First-principles data

- KPtRbTe2 [Imm2], neutral Pt monovacancy, supercell size: 40 atoms: r²SCAN mean radial displacement of the defect's first coordination shell (positive outward) 0.155 angstrom, displacement d_max of the most displaced host atom 0.166 angstrom
- Ti2TaNbC2 [P3m1], neutral C vacancy (next to 3 Nb and 3 Ta), 48-atom cell: r²SCAN mean radial displacement of the defect's first coordination shell (positive outward) 0.022 angstrom, displacement d_max of the most displaced host atom 0.053 angstrom
- Ba2CaTe4Y [P2/m], neutral Te monovacancy (next to 3 Ba, 2 Ca and 1 Y), supercell size: 32 atoms: r²SCAN mean radial displacement of the defect's first coordination shell (positive outward) -0.037 angstrom, displacement d_max of the most displaced host atom 0.090 angstrom
- Ge3InIr4Sr2 [P-4m2], neutral Ge-on-Ir antisite (site 1 of 3), supercell size: 30 atoms: r²SCAN mean radial displacement of the defect's first coordination shell (positive outward) 0.073 angstrom, displacement d_max of the most displaced host atom 0.075 angstrom